GGA-PBEsol gives the band of the symmetric Si-Cl stretch of Cl bonded to Si (mixed with the Si-Si stretch of SiH bonded to two Cl and Si; one mode per cell) at the reacting site after the step SiH2Cl2(g) → SiHCl2* + H* (at the two atoms of one dimer (bare Si and bare Si)) on clean Si0.75Ge0.25(001)-2×1 (cell area 2.4 nm²) (remark: not checked against measurements; the product may have lower forms) an absolute IR intensity A per cell (E-field perpendicular to the surface) of 24 km/mol.
r2SCAN+rVV10 predicts that single Hf atom on free-standing ML h-BN with an B-rich 5-7 tilt grain boundary (B-B bonds, misorientation 21.8°) (at its adsorption site for approach from above) (remark: this method missed its lab check) has a Δz from the sheet mid-plane (positive upward) of 1.70 Å.